{"formula": "CdAsCl", "sg": "P21/m", "xc": "r2SCAN+rVV10", "electron effective mass m* (in-plane) [mₑ]": 0.23, "density of states effective mass for electrons [mₑ]": 0.43, "300 K effective density of conduction-band states N_C [cm^-3]": 7.1e+18, "energy separation between the two lowest conduction bands [eV]": 1.09, "hole eff. mass [mₑ]": 0.66, "in-plane hole effective mass m*_h,∥ [mₑ]": 0.66}
{"formula": "CsH4I3", "sg": "C2/m", "xc": "r2SCAN+rVV10", "electron effective mass m* (in-plane) [mₑ]": 1.9, "density of states effective mass for electrons [mₑ]": 3.1, "300 K effective density of conduction-band states N_C [cm^-3]": 1.4e+20, "energy separation between the two lowest conduction bands [eV]": 2.60, "hole eff. mass [mₑ]": 1.4, "in-plane hole effective mass m*_h,∥ [mₑ]": 2.1}
{"formula": "CuPuBr6", "sg": "C2/m", "xc": "r2SCAN+rVV10", "electron effective mass m* (in-plane) [mₑ]": 3.3, "density of states effective mass for electrons [mₑ]": 6.2, "300 K effective density of conduction-band states N_C [cm^-3]": 3.8e+20, "energy offset of the next same-spin conduction band [eV]": 0.01, "energy separation to the opposite-spin conduction band minimum [eV]": 1.52, "hole eff. mass [mₑ]": 2.2}
{"formula": "CuCrP2S6", "sg": "P21/c", "xc": "r2SCAN+rVV10", "electron effective mass m* (in-plane) [mₑ]": 5.5, "density of states effective mass for electrons [mₑ]": 5.9, "300 K effective density of conduction-band states N_C [cm^-3]": 3.6e+20, "energy offset of the next same-spin conduction band [eV]": 0.00, "hole eff. mass [mₑ]": 2.2, "in-plane hole effective mass m*_h,∥ [mₑ]": 1.5}
{"formula": "HfTiS4", "sg": "C2/m", "xc": "r2SCAN+rVV10", "electron effective mass m* (in-plane) [mₑ]": 0.56, "density of states effective mass for electrons [mₑ]": 1.2, "300 K effective density of conduction-band states N_C [cm^-3]": 3.2e+19, "energy separation between the two lowest conduction bands [eV]": 0.21, "hole eff. mass [mₑ]": 0.66, "in-plane hole effective mass m*_h,∥ [mₑ]": 1.8}
{"formula": "Ag3Sb2F18", "sg": "P21/c", "xc": "r2SCAN+rVV10", "electron effective mass m* (in-plane) [mₑ]": 11, "density of states effective mass for electrons [mₑ]": 15, "300 K effective density of conduction-band states N_C [cm^-3]": 1.5e+21, "energy offset of the next same-spin conduction band [eV]": 0.28, "density of states effective mass of holes [mₑ]": 19, "effective valence band density of states (300 K) [cm^-3]": 2.1e+21}
{"formula": "InRhCl6", "sg": "C2", "xc": "r2SCAN+rVV10", "electron effective mass m* (in-plane) [mₑ]": 4.6, "density of states effective mass for electrons [mₑ]": 4.8, "300 K effective density of conduction-band states N_C [cm^-3]": 2.6e+20, "energy separation between the two lowest conduction bands [eV]": 0.11, "hole eff. mass [mₑ]": 2.6, "in-plane hole effective mass m*_h,∥ [mₑ]": 2.8}
{"formula": "Tl2(OH)Cl", "sg": "P21/m", "xc": "r2SCAN+rVV10", "electron effective mass m* (in-plane) [mₑ]": 0.31, "density of states effective mass for electrons [mₑ]": 0.61, "300 K effective density of conduction-band states N_C [cm^-3]": 1.2e+19, "energy separation between the two lowest conduction bands [eV]": 0.00, "hole eff. mass [mₑ]": 1.9, "in-plane hole effective mass m*_h,∥ [mₑ]": 2.2}
{"formula": "FeUBr6", "sg": "C2/m", "xc": "r2SCAN+U+rVV10", "electron effective mass m* (in-plane) [mₑ]": 7.1, "density of states effective mass for electrons [mₑ]": 12, "300 K effective density of conduction-band states N_C [cm^-3]": 1e+21, "energy offset of the next same-spin conduction band [eV]": 0.06, "hole eff. mass [mₑ]": 38, "in-plane hole effective mass m*_h,∥ [mₑ]": 26}
{"formula": "Bi3PSe3", "sg": "P21/m", "xc": "r2SCAN+rVV10", "electron effective mass m* (in-plane) [mₑ]": 0.26, "density of states effective mass for electrons [mₑ]": 1.2, "300 K effective density of conduction-band states N_C [cm^-3]": 3.4e+19, "energy separation between the two lowest conduction bands [eV]": 0.02, "hole eff. mass [mₑ]": 0.36, "in-plane hole effective mass m*_h,∥ [mₑ]": 0.28}
{"formula": "AlOF", "sg": "Pmmn", "xc": "r2SCAN+rVV10", "electron effective mass m* (in-plane) [mₑ]": 0.48, "density of states effective mass for electrons [mₑ]": 0.48, "300 K effective density of conduction-band states N_C [cm^-3]": 8.4e+18, "energy separation between the two lowest conduction bands [eV]": 3.52, "hole eff. mass [mₑ]": 1.3, "in-plane hole effective mass m*_h,∥ [mₑ]": 0.85}
{"formula": "Ti3O5(OH)2", "sg": "C2/m", "xc": "r2SCAN+rVV10", "electron effective mass m* (in-plane) [mₑ]": 2.2, "density of states effective mass for electrons [mₑ]": 7.2, "300 K effective density of conduction-band states N_C [cm^-3]": 4.8e+20, "energy separation between the two lowest conduction bands [eV]": 0.05, "hole eff. mass [mₑ]": 11, "in-plane hole effective mass m*_h,∥ [mₑ]": 11}
{"formula": "AgC4NH3I", "sg": "P-1", "xc": "r2SCAN+rVV10", "electron effective mass m* (in-plane) [mₑ]": 4.7, "density of states effective mass for electrons [mₑ]": 5.3, "300 K effective density of conduction-band states N_C [cm^-3]": 3e+20, "energy separation between the two lowest conduction bands [eV]": 1.37, "hole eff. mass [mₑ]": 1.9, "in-plane hole effective mass m*_h,∥ [mₑ]": 1.6}
{"formula": "Pu2VCl8", "sg": "C2/m", "xc": "r2SCAN+U+rVV10", "electron effective mass m* (in-plane) [mₑ]": 18, "density of states effective mass for electrons [mₑ]": 16, "300 K effective density of conduction-band states N_C [cm^-3]": 1.7e+21, "energy offset of the next same-spin conduction band [eV]": 0.00, "energy separation to the opposite-spin conduction band minimum [eV]": 1.70, "hole eff. mass [mₑ]": 8.3}
{"formula": "PbGeS3", "sg": "P21/c", "xc": "r2SCAN+rVV10", "electron effective mass m* (in-plane) [mₑ]": 0.71, "density of states effective mass for electrons [mₑ]": 1.1, "300 K effective density of conduction-band states N_C [cm^-3]": 2.8e+19, "energy separation between the two lowest conduction bands [eV]": 0.01, "hole eff. mass [mₑ]": 0.96, "in-plane hole effective mass m*_h,∥ [mₑ]": 0.71}
{"formula": "PbSbS2Cl", "sg": "P21/m", "xc": "r2SCAN+rVV10", "electron effective mass m* (in-plane) [mₑ]": 0.23, "density of states effective mass for electrons [mₑ]": 1.6, "300 K effective density of conduction-band states N_C [cm^-3]": 5e+19, "energy separation between the two lowest conduction bands [eV]": 0.72, "hole eff. mass [mₑ]": 1.5, "in-plane hole effective mass m*_h,∥ [mₑ]": 1.1}